Simulation summary

At the ωB97M-V//ωB97X-D3(BJ) level, the gas-phase dissociation nPrCOOH⁺ (rearranged) → nPr + HOCO⁺ (parent molecule: butyric acid) (remark: not checked against measurements) shows a reaction energy for dissociation at 0 K of 2.68 eV.

According to ωB97M-V//ωB97X-D3(BJ), the SnI$_2$⁺ (rearranged) + O dissociation channel of gas-phase SnOI$_2$⁺ (remark: not checked against measurements) has a reaction energy for dissociation at 0 K of 2.21 eV.

According to ωB97M-V//ωB97X-D3(BJ), the gas-phase dissociation W(CO)2(NO)⁺ → W(CO)(NO)⁺ + CO (remark: not checked against measurements; a ground state's spin is unsure; spin-contaminated) has a reaction energy for dissociation at 0 K of 2.25 eV.

At the ωB97M-V//ωB97X-D3(BJ) level, the gas-phase dissociation SiMeBr3⁺ → SiBr3 + CH3⁺ (remark: not checked against measurements) shows a reaction energy for dissociation at 0 K of 3.61 eV.

According to ωB97M-V//ωB97X-D3(BJ), the gas-phase dissociation Ru(allyl)2⁺ → Ru(allyl)⁺ + allyl (remark: not checked against measurements; unsure, as CCSD(T) disagrees) has a reaction energy for dissociation at 0 K of 3.08 eV.

According to ωB97M-V//ωB97X-D3(BJ), the gas-phase dissociation ZrCp(NH2)3⁻ → Zr(NH2)3 + Cp⁻ (remark: not checked against measurements; more diffuse functions might bind the anion more; the ion is at best metastable) has a reaction energy for dissociation at 0 K of 1.94 eV.

According to ωB97M-V//ωB97X-D3(BJ), removal of one neutral fluorine atom from FeF(CO)$_4$⁺ in vacuum to leave Fe(CO)$_4$⁺ (remark: not checked against measurements; far from the other functionals; a ground state's spin is unsure) has a reaction energy for dissociation at 0 K of 3.49 eV.

According to ωB97M-V//ωB97X-D3(BJ), loss of O⁺ from gas-phase AsO$_2$Cl⁺ leaving neutral AsOCl (remark: not checked against measurements) has a reaction energy for dissociation at 0 K of 4.92 eV.

According to ωB97M-V//ωB97X-D3(BJ), loss of F⁺ from gas-phase HfF$_2$⁺ leaving neutral HfF (remark: not checked against measurements) has a reaction energy for dissociation at 0 K of 16.36 eV.

According to ωB97M-V//ωB97X-D3(BJ), the gas-phase dissociation IrOBr2⁻ → IrOBr + Br⁻ (remark: not checked against measurements) has a reaction energy for dissociation at 0 K of 2.23 eV.

According to ωB97M-V//ωB97X-D3(BJ), the gas-phase dissociation ZnF(acac)⁺ → ZnF + acac⁺ (rearranged) (acac: acetylacetonato) (remark: not checked against measurements) has a reaction energy for dissociation at 0 K of 3.54 eV.

According to ωB97M-V//ωB97X-D3(BJ), loss of F⁺ from gas-phase ReO$_2$F⁺ leaving neutral ReO$_2$ (remark: not checked against measurements) has a reaction energy for dissociation at 0 K of 13.20 eV.

At the ωB97M-V//ωB97X-D3(BJ) level, the gas-phase dissociation TaF3(NH2)⁻ → TaF3⁻ + NH2 (remark: not checked against measurements) shows a reaction energy for dissociation at 0 K of 4.44 eV.

According to ωB97M-V//ωB97X-D3(BJ), NH$_2$ elimination from gaseous SnF$_3$(NH$_2$)⁺ yielding SnF$_3$⁺ (remark: not checked against measurements) has a reaction energy for dissociation at 0 K of 2.76 eV.

At the ωB97M-V//ωB97X-D3(BJ) level, the gas-phase dissociation RuMe(CO)2⁻ → Ru(CO)2⁻ + CH3 (remark: not checked against measurements; unsure, as CCSD(T) disagrees) shows a reaction energy for dissociation at 0 K of 2.88 eV.

At the ωB97M-V//ωB97X-D3(BJ) level, SnOF⁻(g) → SnF⁻(g) + O(g) (remark: not checked against measurements) shows a reaction energy for dissociation at 0 K of 5.35 eV.

At the ωB97M-V//ωB97X-D3(BJ) level, the gas-phase dissociation Sn(CH2Ph)Cl3⁻ → Sn(CH2Ph)Cl2⁻ + Cl (remark: not checked against measurements) shows a reaction energy for dissociation at 0 K of 2.30 eV.

At the ωB97M-V//ωB97X-D3(BJ) level, the gas-phase dissociation ZrCl2(OMe)2⁺ → ZrCl(OMe)2⁺ + Cl (remark: not checked against measurements) shows a reaction energy for dissociation at 0 K of 1.59 eV.

According to ωB97M-V//ωB97X-D3(BJ), PBr⁺ → Br⁺ + P (gas phase) (remark: not checked against measurements) has a reaction energy for dissociation at 0 K of 5.60 eV.

According to ωB97M-V//ωB97X-D3(BJ), removal of one neutral hydrogen atom from TeH(SiH$_3$)⁺ in vacuum to leave Te(SiH$_3$)⁺ (remark: not checked against measurements) has a reaction energy for dissociation at 0 K of 2.72 eV.

According to ωB97M-V//ωB97X-D3(BJ), the gas-phase dissociation Al(EtCp)⁺ → Al + EtCp⁺ (remark: not checked against measurements; a ground state's spin is unsure) has a reaction energy for dissociation at 0 K of 4.44 eV.

According to ωB97M-V//ωB97X-D3(BJ), loss of neutral OH from SiOCl(OH)⁻ to form SiOCl⁻ in the gas phase (remark: not checked against measurements) has a reaction energy for dissociation at 0 K of 3.17 eV.

According to ωB97M-V//ωB97X-D3(BJ), the gas-phase dissociation GeMe2F⁻ → GeMeF⁻ + CH3 (remark: not checked against measurements) has a reaction energy for dissociation at 0 K of 2.77 eV.

At the ωB97M-V//ωB97X-D3(BJ) level, the gas-phase dissociation SiHMeCl⁺ → SiHMe⁺ + Cl (remark: not checked against measurements) shows a reaction energy for dissociation at 0 K of 4.86 eV.

At the ωB97M-V//ωB97X-D3(BJ) level, the gas-phase dissociation SnCl3(NHtBu)⁻ → SnCl3⁻ + NHtBu (remark: not checked against measurements) shows a reaction energy for dissociation at 0 K of 0.72 eV.

According to ωB97M-V//ωB97X-D3(BJ), the gas-phase dissociation Sr(C5Me5)2⁺ → Sr(C5Me5) + C5Me5⁺ (remark: not checked against measurements) has a reaction energy for dissociation at 0 K of 3.92 eV.

At the ωB97M-V//ωB97X-D3(BJ) level, removal of one neutral hydrogen atom from HfHCl⁺ in vacuum to leave HfCl⁺ (remark: not checked against measurements; spin-contaminated) shows a reaction energy for dissociation at 0 K of 2.59 eV.

At the ωB97M-V//ωB97X-D3(BJ) level, the gas-phase dissociation Ni(CO)(N2)⁻ → Ni(CO)⁻ + N2 (remark: not checked against measurements; the double hybrid and the other functionals disagree) shows a reaction energy for dissociation at 0 K of 0.91 eV.

At the ωB97M-V//ωB97X-D3(BJ) level, loss of F⁺ from gas-phase GeHF$_3$⁺ leaving neutral GeHF$_2$ (remark: not checked against measurements) shows a reaction energy for dissociation at 0 K of 9.60 eV.

According to ωB97M-V//ωB97X-D3(BJ), the gas-phase dissociation HfCp2Br2⁺ → HfCpBr2 + Cp⁺ (remark: not checked against measurements) has a reaction energy for dissociation at 0 K of 3.95 eV.

According to ωB97M-V//ωB97X-D3(BJ), the gas-phase dissociation Si(O)HMe⁺ → Si(O)Me + H⁺ (remark: not checked against measurements; the ion is at best metastable) has a reaction energy for dissociation at 0 K of 7.17 eV.

According to ωB97M-V//ωB97X-D3(BJ), the gas-phase dissociation CF3CH=CF2⁻ → CF2=CH + CF3⁻ (parent molecule: 1,1,3,3,3-pentafluoropropene) (remark: not checked against measurements) has a reaction energy for dissociation at 0 K of 3.03 eV.